DFT results

[GLLB-SC] CdZnTe2 (R3m): computed band gap = 1.31 eV
[PBE] MgCd2ZnO4 (Pm): computed band gap = 0.54 eV
[LDA] Ta3NbS8 (Imm2): computed band gap = 0.00 eV
[LAK] Ti3C2Al (P6_3/mmc): computed band gap = 0.00 eV; vs experimental value: band gap 0 eV (MAX phase, a metal, no gap)